compound & space group & method & result \\
\hline
CrCu₅Ga₂ & #123 & r²SCAN & states at the Fermi level per eV per atom of its element (Cr 3d) 0.56; states at the Fermi level per eV per atom of its element (Cu 3d) 0.087; states at the Fermi level per eV per atom of its element (Ga 4s) 0.050; states at the Fermi level per eV per atom of its element (Ga 4p) 0.36 \\
Sb₃PoBr₇ & #8 & r²SCAN+rVV10 & nearest neighbours (Sb–Br) 2.68 Å; nearest neighbours (Sb–Po) 2.98 Å \\
Rb₂KTiCl₆ & #71 & r²SCAN+U+rVV10 & volume 30 Å³/atom \\
BaCa₂LaCu & #123 & r²SCAN & width of hyperbolic range 0.00 eV; mean interband ε2 from 800 to 2500 nm 29 \\
ScCoNiAl & #216 & r²SCAN & formation energy -0.5 eV/atom \\
Ti₃BTe & #11 & r²SCAN & mean Bader charge (Ti) 0.96 e; mean Bader charge (B) -1.39 e; mean Bader charge (Te) -1.50 e \\
C₁₂H₉F₆N₄P & #4 & r²SCAN+rVV10 & field gradient Vzz (P) -0.55 ×10²¹ V/m²; field gradient's asymmetry (P) 0.35 \\
InSnMoO₆ & #102 & r²SCAN+U & mean electron effective mass 2.40 m_e \\
Ba₂LaFe₃O₉ & #164 & r²SCAN+U & electrons per atom (filled shells, Fe 3d) 5.7; band centre from the valence band top (filled shells, Fe 3d) -5.60 eV; electrons per atom (filled shells, O 2p) 5.1; band centre from the valence band top (filled shells, O 2p) -2.26 eV \\
AuGaGe & #186 & r²SCAN & states at Fermi level with spin-orbit coupling 0.24 per eV per atom \\
CsCu2F7 & C2/c & r²SCAN shifted to the HSE06 gap & refractive index at 589 nm (perpendicular to the ab plane) 1.63; refractive index at 589 nm (along b) 1.80; refractive index at 589 nm (along a) 1.83 \\
SiTeS & #14 & r²SCAN+rVV10 & quadrupole coupling size (S) 21.7 MHz; highest NQR line (S) 11.7 MHz \\
C₂H₅IN₆PbS & #14 & r²SCAN+rVV10 & bulk modulus 22 GPa \\
SrCo₂Ga₂ & #139 & r²SCAN & electrons per atom (filled shells, Co 3d) 7.9; band centre from the Fermi level (filled shells, Co 3d) -1.76 eV; electrons per atom (filled shells, Ga 4s) 1.4; band centre from the Fermi level (filled shells, Ga 4s) -6.44 eV; electrons per atom (filled shells, Ga 4p) 2.6; band centre from the Fermi level (filled shells, Ga 4p) -2.26 eV \\
C₁₀H₂₄BrN₂NaO₅ & #5 & r²SCAN+rVV10 & mean Bader basin volume (Na) 8.7 Å³; mean Bader basin volume (C) 7.9 Å³; mean Bader basin volume (O) 17.6 Å³; mean Bader basin volume (N) 7.3 Å³; mean Bader basin volume (H) 5.4 Å³; mean Bader basin volume (Br) 40.9 Å³ \\
TiFeCo₂Ir₂Ga₂ & #115 & r²SCAN & reflectance (450 nm) 57 %; reflectance (550 nm) 57 %; reflectance (633 nm) 53 %; reflectance (650 nm) 53 % \\
LiCl2 & P-1 & r²SCAN+rVV10 & electron mass (at 5° from [11−1]) 0.71 m_e; electron mass (at 5° from [1−10]) 9.2 m_e; electron mass (at 33° from [111]) 18 m_e \\
Ti₂CP & #194 & r²SCAN & reflectance (450 nm) 47 %; reflectance (550 nm) 47 %; reflectance (633 nm) 47 %; reflectance (650 nm) 46 % \\
K₂NbI₂Br₄ & #12 & r²SCAN+rVV10 & formation energy -1.3 eV/atom \\
Ir₃S₄ & #12 & r²SCAN & states at Fermi level with spin-orbit coupling 0.18 per eV per atom; cohesive energy with spin-orbit coupling 4.88 eV/atom \\
NbRhPt3 & Cmcm & r²SCAN & mean Bader charge (Nb) 1.68 e; mean Bader charge (Rh) -0.23 e; mean Bader charge (Pt) -0.48 e \\
LaAg₂Zn₄ & #139 & r²SCAN & unscreened plasma energy of free electrons 4.81 eV; least unscreened plasma energy over polarisations 4.44 eV; lowest plasmon 11.38 eV; plasmonic quality −ε1/ε2 at 633 nm 0.19; sunlight absorbed by an opaque piece 35 %; daylight through a 10 nm film 16 % \\
SrMgAu₁₀ & #47 & r²SCAN & plasma frequency 5.29 eV; rms Fermi velocity 9.07 ×10⁵ m/s; resistivity times mean free path 16.8 ×10⁻¹⁶ Ω m²; lowest plasma frequency 4.32 eV; highest plasma frequency 6.32 eV; resistivity times mean free path along best axis 12.7 ×10⁻¹⁶ Ω m² \\
BaW2O6(TeO3) & Pnma & HSE & calculated band gap 4.3 eV \\